Simulation summary

Ca₂Hf₃Ta₂O₁₃ in P1 / r²SCAN with spin-orbit coupling / spin splitting at the valence edge in r2SCAN: 9 meV / Rashba coefficient of the valence edge in r2SCAN: 0.06 eV Å / share of the valence edge's spins on one axis in r2SCAN: 96 % / overall share of the valence edge's spins on one axis in r2SCAN: 96 % / spin splitting at the conduction edge in r2SCAN: 43 meV
BiOSe in C2/m / r²SCAN+D4 / density: 8.27 g/cm³ / energy above competing phases: 42 meV/atom
Fr₃Ra₂SbBr₄ in P4/mmm / r²SCAN+rVV10 / formation energy: -1.82 eV/atom
α-PbO2-type germanium oxide / r2SCAN / shear modulus: 148 GPa / Young's modulus: 375 GPa [experiment: GeO2 (amorphous): Young's modulus = 43 GPa; GeO2 (amorphous, vitreous): shear modulus = 18.1 GPa (298 K)]